Ta2CaSrO6 (Pmc2_1) was studied in HSE06, where its computed band gap equals 0.00 eV. Within r²SCAN, Mo3GaO6 (R3) is found to have a computed band gap of 0.00 eV. Within r²SCAN, Ga3N2 (P-4m2) (no spin) is found to have a computed band gap of 0.00 eV. Within HSE06, CoO2H (Pbcn) is found to have a computed band gap of 3.72 eV. Th2AsON (I-4m2) was studied in r2SCAN+rVV10, where its computed band gap equals 1.02 eV. Sr6Y2Al4O15 (C2) was studied in HSE06, where its computed band gap equals 5.72 eV. Within r²SCAN, MnW8Ti (R-3m) is found to have a computed band gap of 0.00 eV. Within HSE06, CdBr2Cl3 (P-1) is found to have a computed band gap of 2.60 eV.